tetragonal RhCoAl2 in P4/mmm by r2SCAN => density of states within about 0.2 eV of the Fermi energy 0.252 states/eV per atom, mean Fermi velocity ⟨vF⟩ 4.984 10⁵ m/s, spin polarisation near the Fermi level 48.45 %, largest local spin magnetic moment μ_spin 0.588 μB